Computed values

amorphous InGaZnO4, In atom (neighbours O at 2.07, 2.08, 2.10, 2.14 and 2.26 Å; nearest metal Zn at 2.96 Å; 5.43 Å from the defect) at an O vacancy holding one H (charge 0; as H on metal; the missing O was bonded to 1 In and 3 Zn; nearest metals Zn at 1.7 Å, Zn at 1.9 Å, Zn at 2.6 Å, In at 2.7 Å and Ga at 3.2 Å)
functional: HSE06 on r²SCAN geometries
remark: not checked against measurements; a learned potential made the glass; this method's Ga and In couplings were 30 to 70% too small in two measured radicals; the isotropic part lacks core polarization; this form is never the stable one in HSE06
isotropic ¹¹⁵In HFCC: 100 MHz
principal value of A(¹¹⁵In) with the smallest magnitude: 99.0 MHz
¹¹⁵In hyperfine coupling tensor principal component (intermediate in magnitude): 99.0 MHz
largest-magnitude principal value of the ¹¹⁵In hyperfine tensor: 103 MHz